r2SCAN gives Na4Sn2Si3O12 (space group R-3c) an atomic volume of 12.3 Å³/atom.